Formula & Symmetry & Case & Theory & Remark & Result \\
\hline
Sn$_4$PbSeTe$_4$ & I4/mmm & (100) slab, 6.6 Å thick layer & r2SCAN meta-GGA & - & work function φ 4.3 eV \\
intermetallic Hf$_6$GaBi$_2$ & P$\bar{6}$2m & (10$\bar{1}$0) slab, 19.7 Å thick layer & HSE06 hybrid DFT & - & work function φ 3.8 eV \\
intermetallic Pt$_7$Ga$_2$Sn & I4/mmm & - & DFT (PBEsol) & - & frequency of the lowest Γ-point optical mode (negative values denote imaginary frequencies) 58.75 cm⁻¹ \\
vanadium hafnium tantalum carbide V$_2$HfTa$_2$C$_5$ & R3m & substitutional nitrogen on the carbon site (N$_{\mathrm{C}}$) (next to 3 Hf and 3 Ta), site fraction 1/20 & OFR2 & doubtful: it includes the strain energy of another functional's geometry & energy of substitution -1.4 eV \\
tantalum tungsten nitride Ta$_2$WN$_3$ & P$\bar{6}$m2 & - & DFT (PBEsol) & - & N(E) within ~0.2 eV of E$_F$ 0.363 states/eV per atom; G$_{Hill}$ 210.2 GPa; Young's modulus E in the Hill approximation 531.5 GPa; c$_{11}$ 654.9 GPa; c$_{12}$ 202.8 GPa; c$_{13}$ 227.7 GPa \\
Sr$_6$TeSe$_2$I$_6$ & C2/m & - & PBEsol+D3(BJ) & doubtful: it includes the strain energy of another functional's geometry & E$_{mix}$ (ref. Sr$_2$TeI$_2$ and Sr$_2$SeI$_2$, both R$\bar{3}$m) 5.057 meV per atom \\
intermetallic WCr & Imma & - & BLYP & doubtful: it includes the strain energy of another functional's geometry & formation energy 0.1 eV/atom \\
MgCe6Sn & P4/mmm & - & MS0 & - & total magnetic moment per atom 1.0 μB/atom \\
Al$_7$As$_2$Sb$_5$ & Cm & neutral aluminum vacancy defect (Vac$_{\mathrm{Al}}$) (site 2 of 7), 42-atom cell, chemical potentials of the pure elements & SevenNet-0 (machine-learned potential) & - & E$_{form}$ 1.6 eV \\
Ga$_4$As$_3$Bi & C2 & substitutional tellurium on the arsenic site (Te$_{\mathrm{As}}$) (site 1 of 2), site fraction 1/18 & r2SCAN+SOC & doubtful: it includes the strain energy of another functional's geometry & energy of substitution 0.6 eV \\
potassium sodium nickel oxide KNa$_2$NiO$_2$ & I4/mmm & substitutional iron on the nickel site (Fe$_{\mathrm{Ni}}$), site fraction 1/5 & DFT (PBEsol) & - & electron spin polarization in an energy window around E$_F$ -97.62 %; net spin magnetisation per cell 7 μB; largest local spin magnetic moment μ$_{spin}$ 2.493 μB \\
calcium copper gallium silicide Ca$_2$Cu$_4$Ga$_3$Si & P$\bar{4}$m2 & substitutional gold on the copper site (Au$_{\mathrm{Cu}}$) (site 1 of 3), 25% Au-doped & HSE06 hybrid DFT & doubtful & N(E) within ~0.4 eV of E$_F$ 0.329 states/eV per atom \\